DFT results

compound & space group & theory & result \\
\hline
Y4Ru3Pd & P4/mmm & r2SCAN meta-GGA & C11 173 GPa; C12 95.7 GPa; C13 73.4 GPa; C33 192 GPa; C44 38.2 GPa; C66 57.6 GPa \\
Ba(AsF6)F & P-1 & r2SCAN meta-GGA & C24 -5.7 GPa; C25 -0.8 GPa; C26 2.4 GPa; C34 -2.3 GPa; C35 -5.0 GPa; C36 1.4 GPa \\
NbMoS$_4$ & P-6m2 & r2SCAN+rVV10 & C11 210 GPa; C12 66.6 GPa; C13 13.6 GPa; C33 42.5 GPa; C44 13.2 GPa \\
RbCr$_5$Se$_8$ & C2/m & r2SCAN meta-GGA & C46 7.8 GPa \\